DFT results

crystal	case	theory	remark	EV(doped) − EV(undoped) with the host cores aligned [eV]	unfolded spectral weight of the valence band maximum [%]	VBM weight on O [%]	Ev(minority spin) − Ev(majority spin) [eV]	doping-induced conduction band edge shift (aligned at the host cores) [eV]	unfolded weight at the conduction band edge Ec [%]
GaAlAs2 (P-4m2) with O on 1.56% of the As sites (3.4×10²⁰ cm⁻³)	ordered alloy, periodic array of neutral dopants, at the undoped r2SCAN lattice, site symmetry mm2, no spin-orbit coupling	TASK on r²SCAN geometries	not checked against measurements; another form is close in energy, and other methods may prefer it	-0.027	94	0.3	0.007	0.038	82